Relaxed structures from a DFT study of these cases, among others:
- the reaction Cr* + F* + CH4(g) → Cr(CH3)* + HF(g) at a top Cr atom (originally bonded to 5 F) on CrF3(01-12) at its fivefold site
- the reaction Cr(CH3)* + 2 F* → Cr vacancy + CrF2(CH3)(g) at a top Cr atom (originally bonded to 5 F) on CrF3(01-12) at its fivefold site
- the reaction Cr* + 3 F* → Cr vacancy + CrF3(g) at a top Cr atom (originally bonded to 5 F) on CrF3(01-12) at its fivefold site
- the reaction Cr* + 3 F* + CH4(g) → Cr vacancy + CrF2(CH3)(g) + HF(g) at a top Cr atom (originally bonded to 5 F) on CrF3(01-12) at its fivefold site
- the vacancy left by removing a top Cr atom (originally bonded to 5 F) and 3 F on CrF3(01-12) at its fivefold site
- the etch reaction CrF3(s) + CH4(g) → CrF2(CH3)(g) + HF(g) of bulk CrF3 (R-3c)
- the reaction Cr* + F* + Al(CH3)3(g) → Cr(CH3)* + AlF(CH3)2(g) at a top Cr atom (originally bonded to 5 F) on CrF3(01-12) at its fivefold site
- the reaction Cr* + 3 F* + Al(CH3)3(g) → Cr vacancy + CrF2(CH3)(g) + AlF(CH3)2(g) at a top Cr atom (originally bonded to 5 F) on CrF3(01-12) at its fivefold site

They can include metastable forms and reference structures, such as a clean host or a free molecule. Learned potentials proposed many of the starting structures, and made any amorphous part.

A slab (1 C, 30 Cr, 89 F and 3 H atoms), relaxed in r2SCAN+rVV10 with the first 35 atoms held:
123
Lattice="11.023 0 0 0.7029 11.5167 0 0 0 30" pbc="T T F"
F 10.505 0.51 6
F 6.237 2.813 6
F 1.968 5.116 6
F 8.722 7.419 6
F 4.454 9.723 6
F 7.786 0.97 7.193
F 1.768 1.295 7.165
F 3.517 3.273 7.193
F 8.522 3.598 7.165
F 10.272 5.576 7.193
F 4.253 5.902 7.165
F 6.003 7.88 7.193
F 11.008 8.205 7.165
F 1.734 10.183 7.193
F 6.739 10.508 7.166
Cr 0.154 0.328 7.63
Cr 6.909 2.632 7.63
Cr 2.64 4.935 7.63
Cr 9.395 7.238 7.63
Cr 5.126 9.542 7.63
Cr 3.521 1.508 7.804
Cr 10.276 3.811 7.804
Cr 6.007 6.115 7.804
Cr 1.739 8.418 7.804
Cr 8.493 10.721 7.804
F 5.362 1.619 8.185
F 10.344 1.972 8.191
F 1.093 3.922 8.186
F 6.075 4.276 8.191
F 7.848 6.226 8.186
F 1.807 6.579 8.191
F 3.579 8.529 8.186
F 8.561 8.882 8.191
F 10.333 10.832 8.186
F 4.292 11.186 8.191
F 0.866 0.16 9.482
F 3.035 1.957 9.523
F 7.617 2.468 9.481
F 9.783 4.273 9.516
F 3.329 4.782 9.478
F 5.524 6.582 9.516
F 10.113 7.08 9.477
F 1.224 8.897 9.511
F 5.846 9.385 9.476
F 8.013 11.181 9.524
F 4.623 0.181 10.783
F 9.561 0.479 10.783
F 0.347 2.479 10.779
F 5.286 2.789 10.775
F 7.112 4.788 10.772
F 1.001 5.098 10.777
F 2.83 7.113 10.75
F 7.777 7.401 10.783
F 9.599 9.402 10.773
F 3.5 9.703 10.758
Cr 0.382 0.636 11.225
Cr 7.126 2.94 11.229
Cr 9.617 7.547 11.218
Cr 5.35 9.848 11.217
Cr 3.757 1.801 11.321
Cr 10.509 4.1 11.309
Cr 2.845 5.254 11.273
Cr 6.237 6.392 11.311
Cr 1.965 8.703 11.258
Cr 8.729 11.009 11.318
F 5.344 8.022 11.747
F 2.198 0.785 11.768
F 7.141 1.111 11.769
F 8.947 3.094 11.758
F 2.865 3.406 11.768
F 4.693 5.401 11.753
F 9.621 5.727 11.764
F 11.441 7.736 11.776
F 7.167 10.01 11.763
F 1.108 10.322 11.786
F 10.857 1.096 13.034
F 6.576 3.435 13.024
F 2.358 5.756 12.994
F 9.103 8.096 13.009
F 2.674 8.568 13.04
F 4.795 10.339 13.024
F 4.43 1.628 13.065
F 11.154 3.919 13.053
F 6.899 6.224 13.057
F 9.4 10.865 13.073
F 6.422 8.6 14.237
F 2.066 1.905 14.309
F 8.798 4.251 14.325
F 10.67 6.327 14.301
F 7.055 11.144 14.332
F 8.148 1.697 14.393
F 3.903 3.925 14.404
F 4.577 6.596 14.395
F 11.355 8.904 14.532
F 2.114 10.878 14.587
Cr 0.483 1.035 14.749
Cr 7.225 3.315 14.742
Cr 9.731 7.886 14.719
Cr 5.51 10.168 14.711
Cr 2.204 8.977 14.764
Cr 3.898 2.115 14.925
Cr 10.648 4.478 14.885
Cr 6.384 6.779 14.894
Cr 8.874 11.365 14.924
Cr 3.06 5.548 14.991
F 1.437 4.587 15.338
F 8.285 6.91 15.288
F 3.986 9.198 15.342
F 10.043 0.043 15.4
F 4.01 0.2 15.367
F 5.766 2.329 15.389
F 10.699 2.588 15.364
F 6.484 4.907 15.405
F 2.139 7.263 15.407
F 8.962 9.474 15.377
F 10.096 4.982 16.502
F 6.013 7.461 16.5
F 7.634 0.256 16.563
F 3.284 2.384 16.568
C 3.641 5.435 16.912
H 4.488 4.754 17.008
H 3.926 6.43 17.256
H 2.796 5.045 17.481

A slab (1 C, 30 Cr, 89 F and 3 H atoms), relaxed in r2SCAN+rVV10 with the first 35 atoms held:
123
Lattice="11.023 0 0 0.7029 11.5167 0 0 0 30" pbc="T T F"
F 10.505 0.51 6
F 6.237 2.813 6
F 1.968 5.116 6
F 8.722 7.419 6
F 4.454 9.723 6
F 7.786 0.97 7.193
F 1.768 1.295 7.165
F 3.517 3.273 7.193
F 8.522 3.598 7.165
F 10.272 5.576 7.193
F 4.253 5.902 7.165
F 6.003 7.88 7.193
F 11.008 8.205 7.165
F 1.734 10.183 7.193
F 6.739 10.508 7.166
Cr 0.154 0.328 7.63
Cr 6.909 2.632 7.63
Cr 2.64 4.935 7.63
Cr 9.395 7.238 7.63
Cr 5.126 9.542 7.63
Cr 3.521 1.508 7.804
Cr 10.276 3.811 7.804
Cr 6.007 6.115 7.804
Cr 1.739 8.418 7.804
Cr 8.493 10.721 7.804
F 5.362 1.619 8.185
F 10.344 1.972 8.191
F 1.093 3.922 8.186
F 6.075 4.276 8.191
F 7.848 6.226 8.186
F 1.807 6.579 8.191
F 3.579 8.529 8.186
F 8.561 8.882 8.191
F 10.333 10.832 8.186
F 4.292 11.186 8.191
F 0.872 0.168 9.478
F 3.013 1.974 9.516
F 7.617 2.47 9.48
F 9.78 4.272 9.515
F 3.333 4.777 9.477
F 5.527 6.579 9.519
F 10.106 7.077 9.474
F 1.256 8.881 9.521
F 5.834 9.387 9.482
F 8.002 11.186 9.517
F 4.61 0.189 10.77
F 9.555 0.489 10.772
F 0.349 2.482 10.764
F 5.281 2.783 10.774
F 7.108 4.787 10.78
F 1.007 5.09 10.767
F 2.841 7.106 10.769
F 7.772 7.397 10.781
F 9.59 9.4 10.768
F 3.503 9.712 10.782
Cr 0.374 0.635 11.22
Cr 7.131 2.941 11.224
Cr 9.617 7.544 11.221
Cr 5.342 9.848 11.227
Cr 3.737 1.803 11.27
Cr 10.513 4.1 11.305
Cr 2.848 5.26 11.269
Cr 6.236 6.398 11.317
Cr 1.976 8.698 11.32
Cr 8.726 11.007 11.304
F 2.198 0.813 11.779
F 7.131 1.112 11.762
F 8.945 3.094 11.758
F 2.872 3.395 11.773
F 4.695 5.394 11.759
F 9.622 5.72 11.763
F 11.433 7.712 11.763
F 5.353 8.029 11.764
F 7.165 10.018 11.762
F 1.086 10.333 11.764
F 10.885 1.158 13.02
F 6.564 3.419 13.032
F 11.174 3.919 13.044
F 2.359 5.726 12.996
F 9.082 8.062 13.009
F 4.81 10.382 13.031
F 4.433 1.594 13.064
F 6.898 6.232 13.065
F 2.645 8.566 13.064
F 9.392 10.869 13.054
F 3.906 3.902 14.333
F 8.815 4.254 14.272
F 6.395 8.619 14.283
F 11.316 8.878 14.345
F 2.138 10.92 14.33
F 7.028 11.173 14.326
F 8.149 1.702 14.367
F 10.667 6.296 14.351
F 4.596 6.559 14.412
F 2.12 1.931 14.592
Cr 0.473 0.957 14.739
Cr 7.275 3.332 14.726
Cr 9.757 7.897 14.714
Cr 5.482 10.179 14.731
Cr 3.99 2.116 14.771
Cr 10.657 4.439 14.885
Cr 6.4 6.782 14.911
Cr 2.125 9.048 14.915
Cr 8.857 11.355 14.895
Cr 3.039 5.568 14.969
F 1.45 4.543 15.342
F 8.291 6.926 15.312
F 8.94 9.481 15.345
F 10.728 11.515 15.327
F 4.035 0.311 15.411
F 5.758 2.354 15.376
F 10.697 2.537 15.354
F 6.514 4.897 15.408
F 2.158 7.224 15.415
F 4.004 9.255 15.362
F 7.614 0.288 16.527
F 10.059 4.852 16.51
F 6.012 7.392 16.537
F 1.612 9.62 16.524
C 3.628 5.174 16.86
H 3.816 4.098 16.995
H 4.528 5.727 17.127
H 2.802 5.458 17.515

A slab (1 C, 30 Cr, 89 F and 3 H atoms), relaxed in r2SCAN+rVV10 with the first 35 atoms held:
123
Lattice="11.023 0 0 0.7029 11.5167 0 0 0 30" pbc="T T F"
F 10.505 0.51 6
F 6.237 2.813 6
F 1.968 5.116 6
F 8.722 7.419 6
F 4.454 9.723 6
F 7.786 0.97 7.193
F 1.768 1.295 7.165
F 3.517 3.273 7.193
F 8.522 3.598 7.165
F 10.272 5.576 7.193
F 4.253 5.902 7.165
F 6.003 7.88 7.193
F 11.008 8.205 7.165
F 1.734 10.183 7.193
F 6.739 10.508 7.166
Cr 0.154 0.328 7.63
Cr 6.909 2.632 7.63
Cr 2.64 4.935 7.63
Cr 9.395 7.238 7.63
Cr 5.126 9.542 7.63
Cr 3.521 1.508 7.804
Cr 10.276 3.811 7.804
Cr 6.007 6.115 7.804
Cr 1.739 8.418 7.804
Cr 8.493 10.721 7.804
F 5.362 1.619 8.185
F 10.344 1.972 8.191
F 1.093 3.922 8.186
F 6.075 4.276 8.191
F 7.848 6.226 8.186
F 1.807 6.579 8.191
F 3.579 8.529 8.186
F 8.561 8.882 8.191
F 10.333 10.832 8.186
F 4.292 11.186 8.191
F 0.865 0.162 9.482
F 3.033 1.959 9.522
F 7.616 2.469 9.481
F 9.781 4.274 9.515
F 3.327 4.781 9.477
F 5.524 6.583 9.515
F 10.111 7.081 9.477
F 1.224 8.898 9.511
F 5.845 9.386 9.475
F 8.011 11.182 9.523
F 2.824 7.111 10.749
F 4.622 0.182 10.781
F 9.561 0.482 10.78
F 0.345 2.481 10.777
F 5.286 2.789 10.774
F 7.109 4.789 10.772
F 0.999 5.096 10.775
F 7.774 7.4 10.783
F 9.596 9.403 10.771
F 3.502 9.702 10.757
Cr 0.381 0.638 11.225
Cr 7.125 2.941 11.229
Cr 9.614 7.549 11.217
Cr 5.351 9.849 11.217
Cr 3.756 1.802 11.32
Cr 10.505 4.1 11.309
Cr 2.843 5.253 11.272
Cr 6.233 6.392 11.311
Cr 1.965 8.704 11.257
Cr 8.729 11.012 11.316
F 5.344 8.024 11.748
F 2.197 0.786 11.769
F 7.14 1.112 11.772
F 8.945 3.096 11.763
F 2.862 3.405 11.772
F 4.691 5.401 11.754
F 9.621 5.729 11.764
F 11.439 7.738 11.773
F 7.168 10.014 11.765
F 1.109 10.323 11.786
F 10.856 1.095 13.035
F 6.576 3.436 13.025
F 2.359 5.756 12.992
F 9.104 8.097 13.009
F 2.674 8.565 13.037
F 4.794 10.339 13.023
F 4.429 1.63 13.063
F 11.15 3.919 13.053
F 6.897 6.223 13.056
F 9.4 10.867 13.071
F 6.424 8.601 14.226
F 2.065 1.905 14.306
F 8.796 4.253 14.331
F 10.671 6.328 14.303
F 7.055 11.144 14.332
F 8.147 1.7 14.398
F 3.903 3.925 14.405
F 4.578 6.597 14.395
F 11.355 8.905 14.527
F 2.113 10.879 14.581
Cr 0.482 1.035 14.749
Cr 7.222 3.319 14.744
Cr 9.732 7.887 14.718
Cr 5.511 10.166 14.709
Cr 2.204 8.978 14.76
Cr 3.896 2.113 14.924
Cr 10.648 4.478 14.886
Cr 6.385 6.783 14.891
Cr 8.875 11.366 14.922
Cr 3.059 5.549 14.99
F 1.437 4.586 15.337
F 8.285 6.911 15.287
F 3.986 9.196 15.337
F 10.043 0.044 15.403
F 4.01 0.198 15.365
F 5.763 2.331 15.391
F 10.699 2.589 15.367
F 6.478 4.911 15.407
F 2.14 7.265 15.407
F 8.962 9.475 15.376
F 10.097 4.985 16.503
F 6.022 7.479 16.494
F 7.637 0.253 16.562
F 3.277 2.376 16.566
C 3.634 5.442 16.913
H 4.391 4.668 17.036
H 4.034 6.41 17.219
H 2.749 5.178 17.495

A molecule (1 C, 1 Cr, 2 F and 3 H atoms, net moment 3 μB), relaxed in r2SCAN+rVV10:
7
pbc="F F F"
Cr 0.451 -1.023 -0.066
F 2.043 -0.934 0.629
F -0.765 -2.163 0.427
C -0.329 0.788 -0.218
H -1.238 0.716 -0.822
H -0.565 1.186 0.769
H 0.403 1.43 -0.718
